DFT results

[r2SCAN] Ca4YSe5 (I4/mmm), neutral Ca vacancy (site 2 of 2), 30-atom cell: density of states within about 0.4 eV of the Fermi level = 0.098 states/eV per atom
[PBEsol] Ta2WMoC4 (P3m1): density of states within about 0.4 eV of the Fermi level = 0.481 states/eV per atom
[PBEsol] NbMo3As6 (Cm), neutral B_{i}, 30-atom cell: density of states within about 0.4 eV of the Fermi level = 0.428 states/eV per atom
[r2SCAN] Mn8Si (I4/mmm): density of states within about 0.4 eV of the Fermi level = 1.136 states/eV per atom
[vdW-DF-cx] MgIr2O6 (P4_2/mnm): density of states within about 0.4 eV of the Fermi level = 0.505 states/eV per atom
[r²SCAN+rVV10] RuSn2 (I4/mcm), Zn_{Sn}, 1 in 16: density of states within about 0.4 eV of the Fermi level = 0.608 states/eV per atom
[HSE06] AgCu2AuSn2 (C2/c), Hg_{Ag}, 1 in 6: density of states within about 0.4 eV of the Fermi level = 0.284 states/eV per atom
[HISS] Mn3FeNi12 (Cmmm): density of states within about 0.4 eV of the Fermi level = 0.225 states/eV per atom, spin polarisation near the Fermi level = -20.74 %, largest spin moment on one atom = 4.000 μB
[HSE06+D3(BJ)] Ta2W2S7Te (P3m1), P_{S} (site 5 of 7), 1 in 21: density of states within about 0.4 eV of the Fermi level = 0.275 states/eV per atom
[PBEsol] CrFe2Ni9 (P4/mmm), neutral V_{Ni} (site 3 of 4), 48-atom cell: density of states within about 0.4 eV of the Fermi level = 1.024 states/eV per atom, spin polarisation near the Fermi level = -9.32 %, net spin moment of the cell = 45.94 μB, largest spin moment on one atom = 2.970 μB
[PBEsol] YHf3N4 (P6_3/mmc), neutral V_{Hf} (site 1 of 2), 48-atom cell: density of states within about 0.4 eV of the Fermi level = 0.243 states/eV per atom
[PBEsol] In3Al4P4Sb3 (R3m): density of states within about 0.4 eV of the Fermi level = 0.148 states/eV per atom
[WC] Ta4Mo3Ir (Pmmm): density of states within about 0.4 eV of the Fermi level = 0.556 states/eV per atom
[HSE06] Mg5CuZn4 (P4/mmm), neutral V_{Cu}, 40-atom cell: density of states within about 0.4 eV of the Fermi level = 0.255 states/eV per atom
[r²SCAN-L] HfCu2Si2 (I4/mmm), Zn substituting for Si, 1 in 10: density of states within about 0.4 eV of the Fermi level = 0.214 states/eV per atom
[r²SCAN+SOC] YPdAl5 (P4/mmm), neutral N_{i}, 28-atom cell: density of states within about 0.4 eV of the Fermi level = 0.268 states/eV per atom